Task: estimate the r2SCAN with HSE06 band edges + a hydrogenic model with r2SCAN's band mass result for the Zn_i defect in anosovite-type Ta3N5 (at the chemical-potential limit giving the lowest formation energy, Δμ(Zn) = 0 eV (elemental reference)) (remark: a lower state may be missing; not checked against measurements).
Answer: E_f(q = +1, EF = E_VBM) -0.22 eV and E_f(q = 0, EF = E_VBM) 2.04 eV

Task: estimate the r2SCAN with HSE06 band edges result for B on O's site in ZrO2 (space group P42/nmc) (in the growth that favours it most, with chemical potentials relative to the elements of -1.35 eV for B and -5.34 eV for O) (remark: an unsure finite-size correction; not checked against measurements).
Answer: E_f(q = +5, EF = E_VBM) -17.77 eV and formation energy with the Fermi level at midgap -3.50 eV